Computed values

Within r2SCAN+rVV10, tetrakis(tert-butoxo)hafnium adsorbed on amorphous Al2O3 surface with an OH density of 7.2 nm⁻² (2.22 nm² surface unit cell) (remark: includes a surface proton's move; one patch of a glass that a learned potential made; the slab has a lower form) is found to have a d(O_ads–Al_surf), shortest of 1.88 Å, a d(Hf_ads–O_surf), shortest of 2.15 Å, a d(O_ads–H_surf), shortest of 1.55 Å, a maximum relative elongation of the molecule's Hf–O bonds on adsorption of 13 % and a Bader net charge of the adsorbate of -0.05 e.